* Sc₃Pt₂Ga₃, (10-10) film, about 12 Å thick (on the ordered crystal's own axes), with Ir for the outermost Pt: GGA-PBEsol nearest-neighbor distance averaged over all atoms 2.661 Å, height difference Δz between the highest and lowest atoms 10.59 Å, minimum distance d_min from a substitution site to any atom in the rest of the slab 2.587 Å
* (100) triclinic ordered In₀.₅Al₀.₅Se surface in P1̄, triclinic, 14.8 Å film: WC E_vac − E_VBM 4.82 eV
* ScNiSi3 in Cmmm, (100) surface, 5.7 Å film: r²SCAN surface energy per unit area 1.69 J m-2
* K3BAs2 in C2/c: HSE shortest interatomic distance 1.869 Å